Compound; Symmetry; Method; Result
Sr3In2Si4; C2/m; r2SCAN meta-GGA; volume 25.7 Å³ per atom
Ra2La(CO3)3F; P21/m; r2SCAN meta-GGA; "electrons per atom (filled shells, O 2p) 4.8; band centre from the valence band top (filled shells, O 2p) -3.16 eV; electrons per atom (filled shells, F 2p) 5.7; band centre from the valence band top (filled shells, F 2p) -3.32 eV"
PuPtHg; Cmcm; r2SCAN meta-GGA; "electrons per atom (filled shells, Pu 6d) 2.5; band centre from the Fermi level (filled shells, Pu 6d) -3.17 eV; electrons per atom (filled shells, Pu 5f) 5.4; band centre from the Fermi level (filled shells, Pu 5f) -0.94 eV; electrons per atom (filled shells, Pt 5d) 8.9; band centre from the Fermi level (filled shells, Pt 5d) -3.50 eV"
Nd3Si2O8Cl; Pnma; r2SCAN meta-GGA; "mean Bader basin volume (Nd) 16.5 Å³; mean Bader basin volume (Si) 2.8 Å³; mean Bader basin volume (O) 15.4 Å³; mean Bader basin volume (Cl) 27.2 Å³"